DFT results

Cl2 Cs1 S1 Sb1 (space group Cm, monoclinic)
functional: the Wannier-Mott model (on r²SCAN's masses and permittivity)
radius of the exciton by the Wannier-Mott model: 27.4 Å
binding energy of the exciton by the Wannier-Mott model: 0.048 eV

K1 O3 Pd2 (space group R-3m, rhombohedral)
functional: HSE06
calculated least direct gap: 2.11 eV